First-principles data

| Compound | Space group | Theory | Result |
|---|---|---|---|
| calcium oxide Ca₄O₃ | R-3m, no. 166 | DFT (r2SCAN) | width of the photon-energy range with indefinite permittivity 0.00 eV; C* (CIE L*C*h) 12; color coordinate L* 36; a* value 12; CIELAB yellow-blue coordinate b* 0.0; flat-surface solar absorptance 75 % |
| In-Ga compound In₆Ga | Pbcm, no. 57 | DFT (r2SCAN) | width of the photon-energy range with indefinite permittivity 0.00 eV; C* (CIE L*C*h) 0.0; color coordinate L* 95; a* value 0.00; CIELAB yellow-blue coordinate b* 0.0; minimum plasma energy over polarizations 5.20 eV |
| Ca2C3 | I-43d | DFT (r2SCAN) | width of the photon-energy range with indefinite permittivity 0.00 eV; C* (CIE L*C*h) 82; color coordinate L* 71; a* value 16; CIELAB yellow-blue coordinate b* 80; flat-surface solar absorptance 57 % |
| Ag-In-Ga compound Ag₃In₈Ga | I4/mmm, no. 139 | DFT (r2SCAN) | width of the photon-energy range with indefinite permittivity 0.00 eV; C* (CIE L*C*h) 1; color coordinate L* 93; a* value -1; CIELAB yellow-blue coordinate b* 1; minimum plasma energy over polarizations 6.58 eV |
| divanadium carbide | P4₂/mnm, no. 136 | DFT (r2SCAN) | width of the photon-energy range with indefinite permittivity 0.00 eV; C* (CIE L*C*h) 3; color coordinate L* 78; a* value -2; CIELAB yellow-blue coordinate b* 2; minimum plasma energy over polarizations 3.93 eV |
| Hf₃GeN | Cmcm, no. 63 | DFT (r2SCAN) | width of the photon-energy range with indefinite permittivity 0.00 eV; C* (CIE L*C*h) 4; color coordinate L* 74; a* value 0.00; CIELAB yellow-blue coordinate b* 4; minimum plasma energy over polarizations 2.51 eV |
| Ni-Rh-Ir compound Ni₂RhIr₂ | Cmcm, no. 63 | DFT (r2SCAN) | width of the photon-energy range with indefinite permittivity 0.00 eV; C* (CIE L*C*h) 2; color coordinate L* 87; a* value 1; CIELAB yellow-blue coordinate b* 1; minimum plasma energy over polarizations 3.40 eV |
| mercury telluride HgTe₂ | P-4m2, no. 115 | r²SCAN+rVV10 | width of the photon-energy range with indefinite permittivity 0.00 eV; C* (CIE L*C*h) 3; color coordinate L* 83; a* value -2; CIELAB yellow-blue coordinate b* 3; minimum plasma energy over polarizations 3.46 eV |
| 1T-TaSe2 | P-3m1 | DFT (r2SCAN) | width of the photon-energy range with indefinite permittivity 0.43 eV; C* (CIE L*C*h) 24; color coordinate L* 68; a* value 7; CIELAB yellow-blue coordinate b* 23; minimum plasma energy over polarizations 2.84 eV |
| CuAlOSe | P4/nmm | DFT (r2SCAN) | width of the photon-energy range with indefinite permittivity 0.11 eV; C* (CIE L*C*h) 4; color coordinate L* 68; a* value 1; CIELAB yellow-blue coordinate b* -4; minimum plasma energy over polarizations 0.99 eV |
| strontium nickel palladium hydride Sr₂NiPdH₆ | Fm-3m, no. 225 | DFT (r2SCAN) | width of the photon-energy range with indefinite permittivity 0.00 eV; C* (CIE L*C*h) 8; color coordinate L* 54; a* value 7; CIELAB yellow-blue coordinate b* 5; minimum plasma energy over polarizations 4.40 eV |
| Cu-Zn-Ga compound Cu₉Zn₇Ga₂ | P-31m, no. 162 | DFT (r2SCAN) | width of the photon-energy range with indefinite permittivity 0.00 eV; C* (CIE L*C*h) 4; color coordinate L* 77; a* value 3; CIELAB yellow-blue coordinate b* -2; minimum plasma energy over polarizations 8.50 eV |
| platinum sulfide Pt₇S₈ | Pmmm, no. 47 | r²SCAN+rVV10 | width of the photon-energy range with indefinite permittivity 0.00 eV; C* (CIE L*C*h) 2; color coordinate L* 69; a* value 0.00; CIELAB yellow-blue coordinate b* -2; minimum plasma energy over polarizations 1.20 eV |
| famatinite Cu3SbS4 | I-42m | DFT (r2SCAN) | width of the photon-energy range with indefinite permittivity 0.00 eV; C* (CIE L*C*h) 7; color coordinate L* 58; a* value 5; CIELAB yellow-blue coordinate b* -5; flat-surface solar absorptance 69 % |
| C40 titanium disilicide | P6₂22, no. 180 | DFT (r2SCAN) | width of the photon-energy range with indefinite permittivity 0.00 eV; C* (CIE L*C*h) 5; color coordinate L* 73; a* value 4; CIELAB yellow-blue coordinate b* 3; minimum plasma energy over polarizations 4.39 eV |
| platinum aluminum oxide PtAlO₂ | R-3m, no. 166 | DFT (r2SCAN) | width of the photon-energy range with indefinite permittivity 1.48 eV; C* (CIE L*C*h) 8; color coordinate L* 62; a* value 8; CIELAB yellow-blue coordinate b* -1; minimum plasma energy over polarizations 0.49 eV |
| fluorite-type cobalt disilicide | Fm-3m, no. 225 | DFT (r2SCAN) | width of the photon-energy range with indefinite permittivity 0.00 eV; C* (CIE L*C*h) 13; color coordinate L* 56; a* value 3; CIELAB yellow-blue coordinate b* -13; minimum plasma energy over polarizations 6.56 eV |
| Ho5Si3C | P63/mcm | DFT (r2SCAN) | width of the photon-energy range with indefinite permittivity 0.00 eV; C* (CIE L*C*h) 7; color coordinate L* 73; a* value -6; CIELAB yellow-blue coordinate b* 1; minimum plasma energy over polarizations 1.24 eV |
| YSiS | P31m | DFT (r2SCAN) | width of the photon-energy range with indefinite permittivity 0.00 eV; C* (CIE L*C*h) 5; color coordinate L* 56; a* value -1; CIELAB yellow-blue coordinate b* -4; minimum plasma energy over polarizations 0.35 eV |
| Cr₂Al₄SiB₂ | Cmmm, no. 65 | DFT (r2SCAN) | width of the photon-energy range with indefinite permittivity 0.00 eV; C* (CIE L*C*h) 3; color coordinate L* 87; a* value 3; CIELAB yellow-blue coordinate b* 1; minimum plasma energy over polarizations 1.85 eV |
| L12 Mg₃In | - | DFT (r2SCAN) | width of the photon-energy range with indefinite permittivity 0.00 eV; C* (CIE L*C*h) 3; color coordinate L* 92; a* value 3; CIELAB yellow-blue coordinate b* -1; minimum plasma energy over polarizations 7.81 eV |
| Li3NiS8 | R-3 | DFT (r2SCAN) | width of the photon-energy range with indefinite permittivity 0.00 eV; C* (CIE L*C*h) 22; color coordinate L* 55; a* value 13; CIELAB yellow-blue coordinate b* 17; minimum plasma energy over polarizations 2.71 eV |
| Sb5Te4 | P-3m1 | r²SCAN+D4 | width of the photon-energy range with indefinite permittivity 0.00 eV; C* (CIE L*C*h) 1; color coordinate L* 94; a* value -1; CIELAB yellow-blue coordinate b* -1; minimum plasma energy over polarizations 3.37 eV |
| CuSF | P-1, no. 2 | DFT (r2SCAN) | width of the photon-energy range with indefinite permittivity 0.00 eV; C* (CIE L*C*h) 25; color coordinate L* 52; a* value 14; CIELAB yellow-blue coordinate b* 20; minimum plasma energy over polarizations 1.28 eV |
| La-Rh-Bi compound La₁₂Rh₆Bi | Im-3, no. 204 | DFT (r2SCAN) | width of the photon-energy range with indefinite permittivity 0.00 eV; C* (CIE L*C*h) 5; color coordinate L* 75; a* value 5; CIELAB yellow-blue coordinate b* 2; minimum plasma energy over polarizations 1.79 eV |
| AlB2-type yttrium disilicide | - | DFT (r2SCAN) | width of the photon-energy range with indefinite permittivity 0.00 eV; C* (CIE L*C*h) 4; color coordinate L* 87; a* value 0.00; CIELAB yellow-blue coordinate b* 4; minimum plasma energy over polarizations 5.28 eV |
| zinc hafnium sulfide ZnHf₂S₄ | P-3m1, no. 164 | DFT (r2SCAN) | width of the photon-energy range with indefinite permittivity 0.19 eV; C* (CIE L*C*h) 20; color coordinate L* 43; a* value 11; CIELAB yellow-blue coordinate b* -17; minimum plasma energy over polarizations 1.95 eV |
| Pd-Cu-Cd-In compound PdCu₄Cd₄In | R3m, no. 160 | DFT (r2SCAN) | width of the photon-energy range with indefinite permittivity 0.00 eV; C* (CIE L*C*h) 10; color coordinate L* 77; a* value 10; CIELAB yellow-blue coordinate b* 0.0; minimum plasma energy over polarizations 7.74 eV |
| Nb-Mo-Al compound NbMo₂Al | Cmmm, no. 65 | DFT (r2SCAN) | width of the photon-energy range with indefinite permittivity 0.00 eV; C* (CIE L*C*h) 2; color coordinate L* 83; a* value 1; CIELAB yellow-blue coordinate b* 2; minimum plasma energy over polarizations 1.34 eV |
| lead bismuth telluride PbBiTe₂ | R-3m, no. 166 | DFT (r2SCAN) | width of the photon-energy range with indefinite permittivity 0.23 eV; C* (CIE L*C*h) 2; color coordinate L* 90; a* value -1; CIELAB yellow-blue coordinate b* -1; minimum plasma energy over polarizations 5.24 eV |
| Mg17Ga12 | I-43m | DFT (r2SCAN) | width of the photon-energy range with indefinite permittivity 0.00 eV; C* (CIE L*C*h) 1; color coordinate L* 93; a* value 0.00; CIELAB yellow-blue coordinate b* -1; minimum plasma energy over polarizations 3.98 eV |
| cobalt nickel silicide Co₃NiSi₈ | Pm-3m, no. 221 | DFT (r2SCAN) | width of the photon-energy range with indefinite permittivity 0.00 eV; C* (CIE L*C*h) 12; color coordinate L* 61; a* value -2; CIELAB yellow-blue coordinate b* -12; minimum plasma energy over polarizations 5.96 eV |